Simulation summary

Task: estimate the r2SCAN result for V5WRh2 [Amm2].
Answer: NN V–V separation 2.56 Å, nearest-neighbour V–W distance 2.57 Å and nearest-neighbour V–Rh distance 2.58 Å

Task: estimate the r2SCAN result for Rb4PoO5 [P-1].
Answer: nearest-neighbour Po–O distance 2.04 Å and nearest-neighbour Rb–O distance 2.74 Å

Q: What does r2SCAN give for Mg4Rh7Ge6 [Im-3m]?
A: The nearest-neighbour Rh–Ge distance is 2.52 Å and the nearest-neighbour Mg–Rh distance is 2.85 Å.

Task: estimate the r2SCAN result for Ta6VPt [Pm-3].
Answer: NN Ta–Ta separation 2.57 Å, nearest-neighbour Ta–V distance 2.88 Å and nearest-neighbour Ta–Pt distance 2.89 Å

Task: estimate the r²SCAN+rVV10 result for Cs2HgBr3Cl [Immm].
Answer: nearest-neighbour Hg–Cl distance 2.72 Å, nearest-neighbour Hg–Br distance 2.75 Å and nearest-neighbour Cs–Br distance 3.58 Å

Task: estimate the r²SCAN+rVV10 result for KCdInCl4 [P21/m].
Answer: nearest-neighbour Cd–Cl distance 2.44 Å, nearest-neighbour In–Cl distance 3.05 Å and nearest-neighbour K–Cl distance 3.14 Å

Task: estimate the r2SCAN result for Sc4MgRu5 [P4/mmm].
Answer: nearest-neighbour Mg–Ru distance 2.73 Å and nearest-neighbour Sc–Ru distance 2.74 Å

Task: estimate the r2SCAN result for Hf5Rh4Zn [P4/mmm].
Answer: nearest-neighbour Hf–Rh distance 2.81 Å and nearest-neighbour Hf–Zn distance 2.85 Å

Task: estimate the r2SCAN result for Li8As2Se [Immm].
Answer: NN Li–Li separation 2.52 Å, nearest-neighbour Li–Se distance 2.56 Å and nearest-neighbour Li–As distance 2.60 Å

Q: What does r²SCAN+rVV10 give for Cs2KCa2Cl7 [I4/mmm]?
A: The nearest-neighbour Ca–Cl distance is 2.67 Å, the nearest-neighbour Cs–Cl distance is 3.41 Å and the nearest-neighbour K–Cl distance is 3.68 Å.

Q: What does r2SCAN give for AlB2-type chromium diboride?
A: The NN B–B separation is 1.71 Å and the nearest-neighbour Cr–B distance is 2.30 Å.

Q: What does r2SCAN give for Sr2La2MgTi3O12 [P21/c]?
A: The nearest-neighbour Ti–O distance is 1.88 Å, the nearest-neighbour Mg–O distance is 2.02 Å, the nearest-neighbour La–O distance is 2.30 Å and the nearest-neighbour Sr–O distance is 2.54 Å.

Q: What does r²SCAN+rVV10 give for C9H12N4O4S [P-1]?
A: The nearest-neighbour H–N distance is 1.02 Å, the nearest-neighbour C–H distance is 1.07 Å, the nearest-neighbour C–O distance is 1.22 Å, the NN N–N separation is 1.33 Å, the nearest-neighbour C–N distance is 1.34 Å and the nearest-neighbour C–S distance is 1.67 Å.

Task: estimate the r2SCAN result for LuNiGa [Pnma].
Answer: nearest-neighbour Ni–Ga distance 2.45 Å and nearest-neighbour Lu–Ni distance 2.78 Å

Q: What does r²SCAN+rVV10 give for C12H14CuN4O4 [Fdd2]?
A: The nearest-neighbour N–H distance is 1.03 Å, the nearest-neighbour C–H distance is 1.09 Å, the nearest-neighbour C–O distance is 1.25 Å, the nearest-neighbour C–N distance is 1.33 Å, the NN C–C separation is 1.40 Å and the nearest-neighbour Cu–O distance is 1.93 Å.

Task: estimate the r2SCAN result for Mg16TaAl12 [R3m].
Answer: NN Al–Al separation 2.61 Å, nearest-neighbour Mg–Al distance 2.79 Å, nearest-neighbour Mg–Ta distance 2.98 Å and NN Mg–Mg separation 2.99 Å

Task: estimate the r2SCAN result for La2RuCu [P21/m].
Answer: nearest-neighbour Ru–Cu distance 2.70 Å and nearest-neighbour La–Ru distance 2.84 Å

Q: What does r2SCAN give for Y2PoO2 [I4/mmm]?
A: The nearest-neighbour Y–O distance is 2.25 Å and the nearest-neighbour Y–Po distance is 3.50 Å.

Q: What does r²SCAN+rVV10 give for C6H14Cl4N4 [Pnnm]?
A: The nearest-neighbour H–N distance is 1.04 Å, the nearest-neighbour C–H distance is 1.08 Å, the NN C–C separation is 1.38 Å and the nearest-neighbour H–Cl distance is 2.01 Å.

Q: What does r2SCAN give for NbV2W2 [R-3m]?
A: The NN W–W separation is 2.64 Å, the nearest-neighbour V–W distance is 2.67 Å and the nearest-neighbour Nb–W distance is 2.71 Å.

Task: estimate the r²SCAN+U result for Bi2Cu5B4O14 [P-1].
Answer: nearest-neighbour B–O distance 1.36 Å, nearest-neighbour Cu–O distance 1.89 Å and nearest-neighbour Bi–O distance 2.15 Å

Q: What does r2SCAN give for Pr3Pt3Sb4 [I-43d]?
A: The nearest-neighbour Pt–Sb distance is 2.77 Å and the nearest-neighbour Pr–Pt distance is 3.06 Å.

Task: estimate the r2SCAN result for Ra2Cu2US5 [C2/m].
Answer: nearest-neighbour Cu–S distance 2.31 Å, nearest-neighbour U–S distance 2.68 Å and nearest-neighbour Ra–S distance 3.15 Å

Q: What does r2SCAN give for GdTa3O9 [P-1]?
A: The nearest-neighbour Ta–O distance is 1.88 Å and the nearest-neighbour Gd–O distance is 2.31 Å.

Task: estimate the r2SCAN result for FePd4Au3 [P4/mmm].
Answer: nearest-neighbour Fe–Pd distance 2.59 Å and nearest-neighbour Pd–Au distance 2.82 Å

Q: What does r2SCAN give for MnCu2Au6 [C2/m]?
A: The nearest-neighbour Mn–Au distance is 2.68 Å and the nearest-neighbour Cu–Au distance is 2.74 Å.

Q: What does r2SCAN give for Ti2Sb [I4/mmm]?
A: The nearest-neighbour Ti–Sb distance is 2.88 Å and the NN Ti–Ti separation is 2.88 Å.

Q: What does r2SCAN give for NdAuSn [P63mc]?
A: The nearest-neighbour Au–Sn distance is 2.83 Å and the nearest-neighbour Nd–Au distance is 3.08 Å.

Q: What does r2SCAN give for Ca3Pd2Ge4 [C2/m]?
A: The nearest-neighbour Pd–Ge distance is 2.48 Å and the nearest-neighbour Ca–Ge distance is 3.05 Å.

Task: estimate the r²SCAN+rVV10 result for PTeSe3 [P21/c].
Answer: nearest-neighbour P–Se distance 2.14 Å and nearest-neighbour Te–Se distance 2.60 Å

Task: estimate the r2SCAN result for ScTaIr2Sb2 [Pmn21].
Answer: nearest-neighbour Ta–Ir distance 2.54 Å, nearest-neighbour Ir–Sb distance 2.65 Å and nearest-neighbour Sc–Ir distance 2.74 Å

Q: What does r2SCAN give for Rb3NaV2O7 [C2/m]?
A: The nearest-neighbour V–O distance is 1.68 Å, the nearest-neighbour Na–O distance is 2.37 Å and the nearest-neighbour Rb–O distance is 2.87 Å.